{"formula": "SrMg7O8", "sg": "P3m1", "xc": "rigid-ion Morse (force field)", "shear modulus (Hill average) [GPa]": 20.47, "Young's modulus (Hill average) [GPa]": 57.61, "elastic constant C11 [GPa]": 133.4, "elastic constant C12 [GPa]": 100.7, "elastic constant C13 [GPa]": 88.95, "elastic constant C33 [GPa]": 113.2}
{"formula": "Ga2MnPt3", "sg": "No. 164", "xc": "OFR2", "remark": "not the ground state", "density of states within about 0.2 eV of the Fermi level [states/eV per atom]": 0.411, "spin polarisation near the Fermi level [%]": -4.26, "largest spin moment on one atom [μB]": 3.873}
{"formula": "Cd5S3Se2", "sg": "No. 71", "xc": "DFT (PBEsol)", "volume [Å³/atom]": 20.7}
{"formula": "Ga3NPAs", "sg": "P3m1", "case": "at 15 GPa", "xc": "rev-vdW-DF2", "volume [Å³/atom]": 16.0}